HSE06 ΔSCF on r2SCAN+rVV10 geometries gives a surface In atom (bonded to 3 P, and to Cl of the adsorbate; 0.3 Å below the adsorbate-free surface's top heavy atom) beside the adsorbed product of the step TiCl4 → TiCl3* + Cl* on clean InP(110) slab (adsorbate coverage of 0.68 per nm²) (remark: its lab check passed, but had no case like this; the product may have lower forms) a core-level In 3d5/2 binding-energy shift (relative to the substrate's own line) of 0.09 eV.

PBEsol ΔSCF on r2SCAN+rVV10 geometries gives a surface In atom (bonded to 5 O, and to O of the adsorbate; 1.4 Å below the adsorbate-free surface's top heavy atom; one of 2 alike) beside the adsorbed product of the step OH* + CF3COOH → O2CCF3* + H2O on hydroxylated (111) surface of bixbyite-type In2O3 with a bridging OH coverage of 3.4 nm⁻² (adsorbate coverage of 0.56 per nm²) (remark: its lab check passed, but had no case like this; the product may have lower forms) a core-level In 3d5/2 binding-energy shift (relative to the substrate's own line) of 0.20 eV.